DFT results

crystal; space group; case; theory; computed VBM–CBM gap [eV]
Ti-Ir-Au compound TiIrAu; C2/m, No. 12; (100) slab, 8.7 Å thick film; DFT-HSE06; 0.00